[PBE] LaNbO4 (space group I41/a), (001) surface, 14.7 Å film: surface energy = 0.62 J/m²
[LDA] (0 1 0)-oriented ZrTiN surface (space group #65), 7.7 Å film (remark: doubtful: it includes the strain energy of another functional's geometry): surface energy = 2.78 J/m²
[PBE] (1 0 0)-oriented TaNbO₅ surface (space group #31), 9.6 Å film: surface energy = 0.70 J/m²
[r2SCAN+D4] (0 1 0)-oriented GaAl₂Bi₃ surface (space group #44), 20.2 Å film (remark: doubtful: it includes the strain energy of another functional's geometry): surface energy = 0.58 J/m²
[PBE] (0 1 0)-oriented WSiGe surface (space group #59), 8.1 Å film: surface energy = 1.83 J/m²
[PET-OMat-S (machine-learned potential)] (0 1 0)-oriented MnP-type ZrTe surface, 3.8 Å film: surface energy = 0.67 J/m²
[r2SCAN+D3(BJ)-ATM] (1 0 0)-oriented Li₂MgZrO₄ surface (space group #119), 6.3 Å film: surface energy = 1.25 J/m²
[TPSS] (101̄0)-oriented alpha-Na₂MgPb surface, 4.5 Å film (remark: doubtful: it includes the strain energy of another functional's geometry): surface energy = 0.44 J/m²